Simulation summary

BaCaGe₄O₁₀ (P1) by HSE06 hybrid DFT (remark: doubtful: it includes the strain energy of another functional's geometry) => mixing energy relative to CaGe₂O₅ and BaGe₂O₅ in the P1̄ structure 8.527 meV/atom